Computed values

GaSnBi, (110) film, about 12 Å thick, with Zn for the outermost Ga
functional: DFT (PBEsol)
remark: doubtful
density of states within about 0.2 eV of the Fermi level: 0.563 states/eV per atom